Formula; Space group; Method; Remark; Electron effective mass [electron masses]
AgZnPO4 (silver zinc phosphate); I-4; r²SCAN+D3(BJ); -; 0.44
Cd4SSeTe2; I-42m; r²SCAN+D3(BJ)-ATM; -; 0.10
CsRbNaIrCl6; F-43m; DFT-LDA; -; 0.61
Rb2LaYO4; P2/m; r2SCAN meta-GGA; -; 0.64
BaSrHfS4; P21/m; r2SCAN meta-GGA; -; 0.64
Mg4ZnO5; R-3m; SCAN; -; 0.41
RbNa2H3; Immm; mBEEF; -; 0.75
NaLiV2S4; P-3m1; TASK; -; 0.90
Co4SbAs3S4; P1; optB88-vdW+U; -; 1.87
Ca2AuP; Fm-3m; SOGGA11; doubtful; 0.23
CsSrAs; P4/nmm; LMBJ; -; 0.31
HfPt2S2Se4; Cm; rVV10; -; 0.35
LiSrAs; P4/nmm; GAM; doubtful; 0.20
TiSnS4; I-4; r²SCAN+rVV10; -; 0.68
RbBaHgBi; F-43m; DFT (PBEsol); -; 0.16
Si2Te3S; C2; TASK; -; 0.86
Cs2Sn2O3; R-3m; GAM; -; 0.36
kesterite Ag2ZnSiSe4; -; rMS-RPBEl; -; 0.12
CsZnInBr6; P312; DFT-LDA; -; 0.48
Pb2SrS3; P-3m1; MS0; -; 0.27
YCuSe2; R-3m; r2SCAN meta-GGA; -; 0.66
Cs3Ga3Sb2AsH3; R3; DFT (PBEsol); -; 0.07
BaSrPtO3; C2/m; BLYP; doubtful; 0.41
Cd2Be3S3Se2; Imm2; r2SCAN meta-GGA; -; 0.23
Cd4MgS5; R3m; r2SCAN meta-GGA; -; 0.18
Na2YBiSe4; P2/m; DFT (PBEsol); doubtful; 0.23
Cs2KRbAu4Se4; Imm2; r2SCAN meta-GGA; -; 0.42
H2InIBr4; P1; HSE06+D3(BJ); -; 0.61
Ca2YAgSe4; P2/m; r²SCAN+D3(BJ)-ATM; -; 0.45
NaBaHgSb; F-43m; r2SCAN meta-GGA; -; 0.21
Pb5S2Se3; R3m; rev-vdW-DF2; doubtful: it relaxed to a cell whose proportions differ from the given one's by over 8%; 0.41
Sn2AlNbO6; Pmm2; DFT (PBEsol); doubtful: it relaxed to a cell whose proportions differ from the given one's by over 8%; 0.92